- MoReS2Te2 [Imm2], neutral Te vacancy (next to 2 Mo and 1 Re), 24-atom cell: PBE D(E) averaged from about 0.4 eV below to about 0.4 eV above E_F 0.380 states/eV per atom
- Zr2CS MAX phase [P63/mmc], N_C center, 1 in 8: LDA D(E) averaged from about 0.4 eV below to about 0.4 eV above E_F 0.265 states/eV per atom
- Zr2CSn MAX phase: PBE D(E) averaged from about 0.4 eV below to about 0.4 eV above E_F 0.396 states/eV per atom
- rhombohedral MnCo7 [R-3m]: PBEsol D(E) averaged from about 0.4 eV below to about 0.4 eV above E_F 1.345 states/eV per atom, near-E_F spin polarization -57.45 %, maximum spin magnetic moment on a single atom 2.698 μB